r²SCAN gives LaCoGe in P4/nmm an energy of formation of -0.6 eV/atom.